[r2SCAN+D3(BJ)-ATM] Rh5Ge3 in Pbam, (100) surface, 13.5 Å film (remark: doubtful: it includes the strain energy of another functional's geometry): E_surf = 1.83 J/m2
[optB88-vdW] SnHgTl2Te4 (100) surface in I-42m, 12.6 Å film (remark: doubtful: it includes the strain energy of another functional's geometry): E_surf = 0.30 J/m2
[DFT (PBEsol)] MgTiO3 in P-1, (100) surface, 15.1 Å film: E_surf = 0.83 J/m2
[PET-OMat-S (machine-learned potential)] ZnKSb (11-20) surface in P6_3/mmc, 6.7 Å film: E_surf = 0.34 J/m2